Mg$_3$Zr in Pm$\bar{3}$m by DFT (r2SCAN) -> magnetic moment per atom 0.00 μB per atom
Ce$_2$PH$_2$Cl in P$\bar{3}$m1 by DFT (r2SCAN) -> magnetic moment per atom 0.33 μB per atom
Tl3V2Cl9 in Cm by r2SCAN+U+rVV10 -> magnetic moment per atom 0.14 μB per atom
Tl$_2$Ce$_2$TiS$_6$ in C2/m by r2SCAN+rVV10 -> magnetic moment per atom 0.00 μB per atom
PdRuF$_6$ in R$\bar{3}$ by DFT (r2SCAN) -> magnetic moment per atom 0.00 μB per atom
Ba$_8$NiAg$_2$ in C2/m by r2SCAN+rVV10 -> magnetic moment per atom 0.02 μB per atom
La$_2$ScCrS$_6$ in P2$_1$/c by DFT (r2SCAN) -> magnetic moment per atom 0.00 μB per atom
K$_6$Tl$_3$Cl$_{14}$ in P3 by r2SCAN+rVV10 -> magnetic moment per atom 0.00 μB per atom
Sr$_2$TiF$_7$ in P2$_1$/c by r2SCAN+U -> magnetic moment per atom 0.10 μB per atom
MoCrNiRh in Pmmm by DFT (r2SCAN) -> magnetic moment per atom 0.27 μB per atom
C$_{16}$H$_{10}$CuF$_6$N$_2$O$_2$ in P$\bar{1}$ by r2SCAN+rVV10 -> magnetic moment per atom 0.03 μB per atom
K$_3$Mn$_2$SnBr$_9$ in P$\bar{3}$m1 by r2SCAN+U+rVV10 -> magnetic moment per atom 0.00 μB per atom